DFT results

Formula; Case; Method; Remark; Result
Si(100)-(2×1), with one F on each dimer atom; one impact of a neutral 25 eV Kr atom, incident along the normal, aimed at a point 0.1 Å from the highest Si atom, on a line that passes 0.59 Å from F 1.5 Å above the top and 0.10 Å from Si at the top, slab at 0 K, depths below the host's highest atom, negative above it; r²SCAN molecular dynamics; one trajectory, not a mean; "kinetic energy (KE) of the substrate atoms at a simulation time of 1.3 fs 0.00 eV; kinetic energy (KE) of the substrate atoms at a simulation time of 9.8 fs 0.00 eV; kinetic energy (KE) of the substrate atoms at a simulation time of 18.5 fs 0.10 eV; kinetic energy (KE) of the substrate atoms at a simulation time of 27.9 fs 3.07 eV; kinetic energy (KE) of the substrate atoms at a simulation time of 40.4 fs 12.09 eV; kinetic energy (KE) of the substrate atoms at a simulation time of 54.2 fs 11.75 eV"
amorphous oxide of Ga and Zn in the atomic ratio 5:1; O atom (of those within 4 Å) whose 1s level changes most at an O vacancy (charge +2); HSE06 on r²SCAN geometries; "such values missed their lab check; a learned potential made the glass; some sites include a lasting rearrangement of the glass"; "mean absolute ¹⁷O NQCC (C_Q) of 35 oxygen sites 5.53 MHz; 35-site minimum of the magnitude of C_Q = eQV_zz/h for O-17 2.52 MHz; highest absolute value of C_Q(¹⁷O) across 35 sites 7.61 MHz; 1σ dispersion in the magnitude of C_Q (e²qQ/h) for ¹⁷O over 35 sites 1.42 MHz; unsigned ¹⁷O QCC (C_Q), avg. of the 6 O(2 Ga, 1 Zn) sites 5.76 MHz; size of the quadrupole coupling C_Q of ¹⁷O, mean over the 20 sites where it's bonded to 3 Ga 6.31 MHz"
amorphous oxide of Ga and Zn in the atomic ratio 1:1; "O atom (bonded to 2 Ga and 2 Zn; 3.00 Å from the defect) at an O vacancy holding one H (charge +1; as H on metal; the missing O was bonded to 1 Ga and 2 Zn; nearest metals Zn at 2.0 Å, Ga at 2.1 Å, Zn at 2.3 Å, Ga at 2.9 Å and Ga at 3.2 Å)"; HSE06 on r²SCAN geometries; "such values missed their lab check; a learned potential made the glass"; ¹⁷O quadrupolar coupling constant C_Q -3.97 MHz
surface reaction SiH3N(C(CH3)(NCH(CH3)2))(CH(CH3)2)(ads) → SiH2N(C(CH3)(NCH(CH3)2))(CH(CH3)2)(ads) + H(ads) on CoSi2(110) with Co/Si termination; -; harmonic transition-state theory on RPBE//rev-vdW-DF2; "a lower, chelated state may have been missed; it probably has a faster way to split; the reactant is unbound in this method, so this means little"; "log10 of the forward rate coefficient in s⁻¹ at 200 °C 13.0; log10 of the forward rate coefficient in s⁻¹ at 300 °C 13.1; log10 of the forward rate coefficient in s⁻¹ at 400 °C 13.1"
β-Si3N4(0001) with surface densities of 6.0 nm⁻² for NH2 and 6.0 nm⁻² for NH; band of the N-H stretch of hydrogen-bonded NH2 bonded to Hf and Si (one mode per cell) at the reacting site before the step N-HfCl3* + NH3 → N-HfCl2(NH2)* + HCl (earlier: HfCl4 binds at N-H and loses Cl as HCl), in-plane cell area of 1.5 nm²; rev-vdW-DF2; such values missed their lab check in r2SCAN+rVV10; ν̃_harm 3208 cm-1
H3PO4-mediated W–O bond scission in the WO3 model cluster WO2(OH)-OWO2OH in water; 6 extra explicit H2O, [etchant] = 1 M, incoming ligand coordinates to the metal first; PBE0-D3(BJ)/SMD//B3LYP-D4; "this method missed its lab check; includes the metal's uptake of water; the metal may hold too few waters; forms with a further bridge, which can be much lower, were left out"; "ΔG(separated reactants → reactant complex) at 25 °C -37.8 kJ mol⁻¹; Gibbs free energy of the first transition state (W-O bond formation) relative to the separated reactants at 25 °C -18.7 kJ mol⁻¹; G(intermediate) − G(separated reactants) at 25 °C (bond intact, new non-aqua ligand on the metal) -40.6 kJ mol⁻¹; ΔG of the product complex vs. separated reactants (25 °C) -31.0 kJ mol⁻¹"
gas-phase ligand exchange Ti(N(CH3)2)4 + AlI3 → Ti(N(CH3)2)3I + Al(N(CH3)2)I2; -; r²SCAN-D4//ωB97X-D3(BJ); not checked against measurements; H(products) − H(reactants) at 298 K -62.6 kJ mol⁻¹
a shorted capacitor of tetragonal (P4mm) PbTiO3 (001) between Pt(001) electrodes; 17 cation planes thick, ending in TiO2, fcc Pt strained to fit the film, abrupt single-domain model, with Al in place of all the outermost cations at its top interface, polarized toward the top interface, planes counted from the interface that the polarization points away from; r²SCAN+rVV10; not checked against measurements; "average Bader charge of the cations in cation plane 1 2.23 e; average Bader charge of the cations in cation plane 2 1.44 e; average Bader charge of the cations in cation plane 3 2.30 e; average Bader charge of the cations in cation plane 4 1.43 e; average Bader charge of the cations in cation plane 5 2.30 e; average Bader charge of the cations in cation plane 6 1.43 e"